DFT results

According to optB88-vdW//r²SCAN+rVV10, the reaction Si2H6 → SiH2(SiH3)* + H* on Ge(100)-(2×1) with two H per dimer, one on each dimer atom (supercell area of 1.28 nm²) (remark: r2SCAN+rVV10 missed its lab check on barriers) has a ΔE‡ (from the adsorbed state) of 1.68 eV and an apparent barrier (transition state vs. separated reactants) of 1.22 eV.
According to optB88-vdW//r²SCAN+rVV10, the reaction SiMe2(nOct)(NMe2) → SiMe2(nOct)* + NMe2* (SiMe2(nOct)(NMe2) = (dimethylamino)dimethyl(octyl)silane) on bare TiN(100) slab (supercell area of 1.78 nm²) (remark: r2SCAN+rVV10 missed its lab check on barriers; crowded by its periodic images) has a ΔE‡ (from the adsorbed state) of 1.57 eV.
According to optB88-vdW//r²SCAN+rVV10, the reaction Ru(acac)3 → Ru(acac)2* + acac* (Ru(acac)3 = tris(acetylacetonato)ruthenium) on bare W(110) (1.48 nm² cell) (remark: r2SCAN+rVV10 missed its lab check on barriers; a higher saddle may lie on the way; a lower path may exist; a structure isn't fully relaxed; crowded by its periodic images; the adsorbed molecule has a nearly broken bond) has a ΔE‡ (from the adsorbed state) of 1.20 eV.
At the HSE06-D3(BJ)//r²SCAN+rVV10 level, the reaction MoCl5 → MoCl4(Cl)* + Cl* (in which the surface's Si-Cl bond parts, with what it took from the surface in brackets) on Si(100)-(2×1), with one Cl on each dimer atom (1.18 nm² cell) (remark: r2SCAN+rVV10 missed its lab check on barriers) shows a ΔE‡ (from the adsorbed state) of 0.81 eV and an apparent barrier (transition state vs. separated reactants) of 0.29 eV.
According to optB88-vdW//r²SCAN+rVV10, the reaction O-[C3H9Si]* + Hf(OiPr)4 → O-Hf(OiPr)3* + [C3H9Si]OiPr (Hf(OiPr)4 = tetraisopropoxohafnium) at a full inhibitor layer of (dimethylamino)trimethylsilane (bound by SiMe3(NMe2) + H* → SiC3H9* + C2H7N; 2.5 per nm²) on non-crystalline HfO₂ with 6.7 surface OH groups per square nanometer (supercell area of 1.19 nm²) (remark: not checked against measurements; crowded by its periodic images; one patch of a glass that a learned potential made) has a ΔE‡ (from the adsorbed state) of 1.24 eV.
According to optB88-vdW//r²SCAN+rVV10, the reaction RuO4 → RuO3* + O* on bare Ru(10-10) (0.92 nm² cell) (remark: r2SCAN+rVV10 missed its lab check on barriers; a bond of the adsorbed molecule is much longer than in the gas; a higher saddle may lie on the way; its electronic state is in doubt; other bonds change too; r2SCAN+rVV10's magnetism here may be an artefact) has a ΔE‡ (from the adsorbed state) of 0.54 eV.
At the rev-vdW-DF2//r²SCAN+rVV10 level, the reaction Ru(acac)(CO)2* + H2 → RuH(CO)2* + Hacac on β-Si3N4(0001) with 6.0 OH and 6.0 NH per nm², carrying the product of O-H* + Ru(acac)2(CO)2 → O-Ru(acac)(CO)2* + Hacac (1.50 nm² cell) (remark: not checked against measurements; the precursor's own reaction is doubtful; the slab has a lower form) shows a ΔE‡ (from the adsorbed state) of 0.75 eV, an apparent barrier (transition state vs. separated reactants) of 0.42 eV, a reaction energy to the adsorbed products, relative to the separated reactants of -0.54 eV, a reaction energy including product desorption, relative to the separated reactants of 0.68 eV and a by-product desorption energy of 1.23 eV.
According to r²SCAN+rVV10, the reaction O-H* + AsH3 → O-AsH2* + H2 (with that O pulled off the surface in the product's settled form, so that the unit has no bond to the surface) on non-crystalline Al₂O₃ with 7.2 surface OH groups per square nanometer (supercell area of 1.11 nm²) (remark: this method missed its lab check on barriers; a lower path may exist; one patch of a glass that a learned potential made; the slab has a lower form) has a ΔE‡ (from the adsorbed state) of 1.98 eV and an apparent barrier (transition state vs. separated reactants) of 1.57 eV.
At the RPBE//r²SCAN+rVV10 level, the reaction C4H7O2* + H2 → nPrCOOH + H* at a full inhibitor layer of butanoic acid (bound by nPrCOOH → C4H7O2* + ½ H2; 6.1 per nm²) on bare Cu(111) (1.48 nm² cell) (remark: r2SCAN+rVV10 missed its lab check on layers' densities and losses) shows a ΔE‡ (from the adsorbed state) of 0.34 eV, an apparent barrier (transition state vs. separated reactants) of 0.80 eV, a reaction energy to the adsorbed products, relative to the separated reactants of -0.10 eV, a reaction energy including product desorption, relative to the separated reactants of -1.88 eV and a by-product desorption energy of -1.78 eV.
According to optB88-vdW//r²SCAN+rVV10, the reaction MoO2Br* + H2 → (MoO2Br·H2)* (with its H-H bond parted) on hydroxylated monoclinic ZrO2(-111), with 4.5 bridging OH per nm², carrying the product of O-H* + MoO2Br2 → O-MoO2Br* + HBr (1.33 nm² cell) (remark: not checked against measurements) has a ΔE‡ (from the adsorbed state) of 1.81 eV and an apparent barrier (transition state vs. separated reactants) of 1.63 eV.
At the r²SCAN+rVV10 level, the reaction Ru(EtCp)2 → RuC14H17* + H* (Ru(EtCp)2 = bis(ethylcyclopentadienyl)ruthenium) at a full inhibitor layer of aniline (bound by aniline → C6H6N* + H*; 1.4 per nm²), less one molecule per cell, on dried amorphous SiO2, with strained, exposed Si and 1.4 free OH per nm² (1.45 nm² cell) (remark: not checked against measurements; an unconfirmed saddle; crowded by its periodic images; one patch of a glass that a learned potential made; the slab has a lower form) shows a ΔE‡ (from the adsorbed state) of 0.66 eV.
At the r²SCAN+rVV10 level, the reaction C2H5O* + H2O → EtOH + OH* at a full inhibitor layer of ethanol (bound by EtOH + OH* → C2H5O* + H2O; 5.7 per nm²) on model of the native oxide film on cobalt, wurtzite CoO(0001) with bridging OH at a surface density of 5.7 nm⁻² (supercell area of 1.40 nm²) (remark: this method missed its lab check on layers' densities and losses; includes a rearrangement of the surface; the reference surface relaxed to a lower form) shows a ΔE‡ (from the adsorbed state) of 0.54 eV.
According to rev-vdW-DF2//r²SCAN+rVV10, the reaction O-H* + Mo(PhEt)2 → O-Mo(PhEt)(PhEt·H)* (Mo(PhEt)2 = bis(ethylbenzene)molybdenum) on amorphous Si2N2O with 1.7 NH2, 3.4 OH and 3.4 NH per nm² (1.18 nm² cell) (remark: r2SCAN+rVV10 missed its lab check on barriers; a higher saddle may lie on the way; a lower path may exist; an unconfirmed saddle; its edge-sharing tetrahedra may be unusually reactive; one patch of a glass that a learned potential made; the slab has a lower form) has a ΔE‡ (from the adsorbed state) of 1.39 eV and an apparent barrier (transition state vs. separated reactants) of 0.58 eV.
At the optB88-vdW//r²SCAN+rVV10 level, the reaction Ru(acac)2* + H2 → RuH(acac)* + Hacac on amorphous TiO2 with 4.1 OH per nm², carrying the product of O-H* + Ru(acac)3 → O-Ru(acac)2* + Hacac (supercell area of 1.46 nm²) (remark: not checked against measurements; one patch of a glass that a learned potential made; the precursor's own reaction is doubtful; the saddle covers only part of the step) shows a ΔE‡ (from the adsorbed state) of 1.50 eV and an apparent barrier (transition state vs. separated reactants) of 1.37 eV.
At the rev-vdW-DF2//r²SCAN+rVV10 level, the reaction HfCl4 → HfCl3* + Cl* at a full inhibitor layer of pyridine (bound by pyridine → C5H4N* + ½ H2; 5.2 per nm²) on bare cubic TaN(100), distorted (1.54 nm² cell) (remark: not checked against measurements; from a constrained structure, not a true saddle; its electronic state is in doubt; the ideal slab's distortion is peculiar to this cell; the reference layer relaxed to a lower form; the top may be a constrained point on the way into the layer) shows a ΔE‡ (from the adsorbed state) of 2.54 eV.
At the rev-vdW-DF2//r²SCAN+rVV10 level, the reaction RuCp2 → C10H9Ru* + H* (by C-H scission, and then H2O leaves to the gas, taking the surface's OH with it; RuCp2 = bis(cyclopentadienyl)ruthenium) on native oxide of molybdenum, modeled as amorphous MoO₃ with 4.1 OH per nm² (supercell area of 1.46 nm²) (remark: r2SCAN+rVV10 missed its lab check on barriers; a lower path may exist; a spin crossing wasn't calculated; a structure isn't fully relaxed; an electron probably moves on adsorption; from a constrained structure, not a true saddle; its electronic state is in doubt; one patch of a glass that a learned potential made; the adsorbed molecule is an ion; the path was followed in a higher electronic state) shows a ΔE‡ (from the adsorbed state) of 1.40 eV.